| Formula | Space group | Case | Method | Remark | Result | observed |
|---|---|---|---|---|---|---|
| CaF2-type cobalt disilicide | - | -0.75% biaxial strain in the (111) plane | GGA-PBEsol | - | a 5.297 Å; crystallographic density D_x 5.146 g cm⁻³; nearest-neighbor distance averaged over all atoms 2.291 Å; distance from cobalt to the closest atom in its first coordination shell 2.291 Å; distance from Co to its farthest first-shell neighbor 2.302 Å; strain perpendicular to the (111) plane 0.589 % | unstrained CoSi2 (C1, Fm-3m): a = 5.35 Å; unstrained CoSi2 (Fm-3m): density = 4.9 g/cm³ (300 K) |
| PtPd₂NiSi₄ | Pm, monoclinic | - | SevenNet-0 (machine-learned potential) | without LO-TO splitting | highest optical phonon frequency at Γ 367 1/cm | - |
| molybdenum disulphide | - | sheet, +0.8% uniaxial strain in its plane, at right angles to a shortest lattice vector | HSE06@PBE | - | computed lowest direct band-gap energy E_dir 2.345 eV | - |
| Fe₂Pd₃ | I4/mmm, tetragonal | - | EAM (force field) | doubtful: it relaxed to a cell whose proportions differ from the given one's by over 8% | lowest q = 0 optical phonon frequency ν_opt (minus sign if imaginary) 110.3 1/cm | - |